Simulation summary

r2SCAN meta-GGA gives the (110) surface plane of perovskite bismuth indate [Pna2_1, no. 33] an ionization energy of 5.64 eV. r2SCAN meta-GGA gives the (101) surface plane of Pa2MgO6 [Immm, no. 71] an ionization energy of 6.94 eV. r2SCAN meta-GGA gives the (001) surface of Co2AlO4 [Imma] an ionization energy of 5.36 eV. r²SCAN+U predicts that the (0001) surface plane of V2ZrRb2O8 [P-3, no. 147] has an ionization energy of 5.80 eV. r²SCAN+rVV10 gives the (100) surface plane of titanium pyroarsenate [C2/c, no. 15] an ionization energy of 9.20 eV. r²SCAN+U predicts that the (21-31) surface plane of CrHo3O6 [R-3, no. 148] (remark: 4f levels left out) has an ionization energy of 4.77 eV. r2SCAN meta-GGA gives the (100) surface plane of BaGe2P2 [P4_2mc, no. 105] an ionization energy of 2.40 eV. r2SCAN meta-GGA predicts that the (10-1) surface plane of calcium metavanadate [C2/m, no. 12] has an ionization energy of 6.85 eV. r²SCAN+rVV10 predicts that the (130) surface plane of ZnCa2P2 [Cmc2_1, no. 36] has an ionization energy of 3.57 eV. r²SCAN+rVV10 predicts that the (100) surface plane of Mg2BaS3 [C2/m, no. 12] has an ionization energy of 4.69 eV. r2SCAN meta-GGA predicts that the (130) surface plane of Hf2ThN4 [Cmcm, no. 63] has an ionization energy of 3.39 eV. r2SCAN meta-GGA gives the (101) surface of Ba2CuScO4 [P4/mmm] an ionization energy of 3.11 eV.